Within r²SCAN+rVV10, a single Ta adatom on Mo(110) under 1.5% of biaxial tension is found to have a distance to the closest Mo atom at the transition state for the easiest surface hop of 2.42 Å, a h$_{TS}$ of the easiest hop (zero at the clean surface's outermost atom) of 1.89 Å, a Bader charge at the saddle point for the most favorable hop of 0.25 e and a size of the adatom's Hirshfeld spin moment at the activated state of the easiest hop of 0.00 μB.